Computed values

Q: What does PBEsol give for Ni$_2$BiF$_9$ (P321, no. 150)?
A: The net magnetic moment μ is 0.2 μB/atom.